Computed values

Formula & Symmetry & Theory & ρ$_{calc}$ [g/cm3] & Signed distance to the hull of all other phases (positive above) [meV per atom] & Cohesive energy E$_c$ [eV atom⁻¹] & Electronic DOS g(E$_F$) [per eV per atom] \\
\hline
Sc$_2$Ni$_3$Ru & P6$_3$/mmc, No. 194 & DFT-r2SCAN & 7.21 & 5 & 5.18 & 1.08 \\